B for Si in plane 5 (site 2, with 4 Si as neighbours) at a contact of amorphous Ti0.50Si0.50 on Si, sample 10 | r2SCAN (our DFT code, on VASP's structure, k points: 4) | segregation energy relative to the bulk: -0.38 eV | electron barrier height shift: 1.102 eV
silicon diffusion via CH2 (in place of O) → Si⁴⁺ → O around site 19 of the Si(001)–SiO2 interface (model B, Si–O–Si bond angles of 145° and 144°) | PET-MAD (a learned potential) | hop reaction energy (E_FS − E_IS): 1.93 eV
O/Nb(110) system after a total O2 exposure of 30 L at T = 400 K | kinetic Monte Carlo on BEEF-vdW (VASP) | oxygen coverage: 0.99 ML